[r²SCAN] non-crystalline Ga-Zn oxide of metal composition Ga:Zn = 1:2, O atom (bonded to 1 Ga and 2 Zn; 3.00 Å from the defect) at an O vacancy (charge 0; the missing O was bonded to 2 Ga and 1 Zn; nearest metals Ga at 1.5 Å, Ga at 1.6 Å, Zn at 2.0 Å, Zn at 2.7 Å and Zn at 3.6 Å) (remark: such values missed their lab check; a learned potential made the glass): electric quadrupole coupling constant C_Q of the O-17 nucleus = 5.12 MHz, EFG asymmetry parameter η = 0.59
[r²SCAN] Ga₂O₃ in the amorphous state, O atom (bonded to 3 Ga at 1.87 to 1.99 Å), pristine, quenched model 1 (remark: such values missed their lab check; a learned potential made the glass; the sign means little, as η is near 1): electric quadrupole coupling constant C_Q of the O-17 nucleus = -3.08 MHz, EFG asymmetry parameter η = 0.98
[r²SCAN] low-density a-InGaZnO₄ model with ρ = 5.24 g·cm⁻³, O atom (bonded to 2 Ga and 1 Zn; 3.17 Å from the defect) at interstitial H (charge +1; as a hydroxyl; nearest metals In at 2.6 Å, Zn at 2.7 Å, Zn at 2.7 Å, Zn at 2.7 Å and Ga at 3.3 Å) (remark: such values missed their lab check; a learned potential made the glass): electric quadrupole coupling constant C_Q of the O-17 nucleus = 4.81 MHz, EFG asymmetry parameter η = 0.34
[r²SCAN] amorphous In-Ga-Zn oxide (In:Ga:Zn = 1:3:2), O atom (bonded to 2 In and 1 Ga; 2.84 Å from the defect) at interstitial H (charge -1; as a hydroxyl; nearest metals Ga at 2.4 Å, Ga at 2.5 Å, Ga at 2.5 Å, Ga at 2.7 Å and In at 3.3 Å) (remark: such values missed their lab check; a learned potential made the glass; it may ionize in a larger cell; metals trap two of the electrons, and in HSE06 such forms are almost never as stable as charge +1): electric quadrupole coupling constant C_Q of the O-17 nucleus = 3.93 MHz, EFG asymmetry parameter η = 0.20
[r2SCAN with semicore states] non-crystalline Ga-Zn oxide of metal composition Ga:Zn = 2:1, O atom (bonded to 3 Ga at 1.86 to 1.91 Å) (the lower in coupling of 2 such), pristine, quenched model 2 (remark: such values missed their lab check; a learned potential made the glass): electric quadrupole coupling constant C_Q of the O-17 nucleus = 5.30 MHz
[HSE06 on r2SCAN geometries] amorphous In-Ga-Zn oxide (In:Ga:Zn = 1:2:1), O atom (bonded to 1 In, 1 Ga and 1 Zn at 1.83 to 2.19 Å), defect-free, quenched sample 2 (remark: such values missed their lab check; a learned potential made the glass): electric quadrupole coupling constant C_Q of the O-17 nucleus = 3.71 MHz
[HSE06 on r2SCAN geometries] amorphous oxide with a metal composition of In:Ga:Zn = 3:2:1, O atom (of a hydroxyl; neighbours Ga at 2.02 Å (which has 5 O), Zn at 2.19 Å (5 O), In at 2.34 Å (4 O); H at 0.973 Å; 0.97 Å from the defect) at interstitial H (charge -1; as a hydroxyl; nearest metals Zn at 2.6 Å, Ga at 2.6 Å, In at 2.8 Å, Ga at 2.9 Å and Zn at 3.3 Å) (remark: such values missed their lab check; a learned potential made the glass; metals trap two of the electrons, and in HSE06 such forms are almost never as stable as charge +1; includes a lasting rearrangement of the glass): electric quadrupole coupling constant C_Q of the O-17 nucleus = -6.22 MHz, EFG asymmetry parameter η = 0.16
[r²SCAN] amorphous In-Ga-Zn oxide (In:Ga:Zn = 10:1:1), O atom (bonded to 4 In at 2.14 to 2.28 Å), defect-free, quenched sample 3 (remark: such values missed their lab check; a learned potential made the glass): electric quadrupole coupling constant C_Q of the O-17 nucleus = 1.32 MHz, EFG asymmetry parameter η = 0.42